Computed values

Cd1 In2 Se4 (#39) by GGA-PBE (remark: doubtful: it includes the strain energy of another functional's geometry) -> heat of formation -0.55 eV per atom
HfZr2S6 (P-3m1) by r2SCAN+D3(BJ) -> heat of formation -1.88 eV per atom